Q: What does r2SCAN give for Ti5VIr6 (Immm)?
A: The states at the Fermi level per eV per atom of its element (Ti 3d) is 0.51, the states at the Fermi level per eV per atom of its element (V 3d) is 0.51 and the states at the Fermi level per eV per atom of its element (Ir 5d) is 0.17.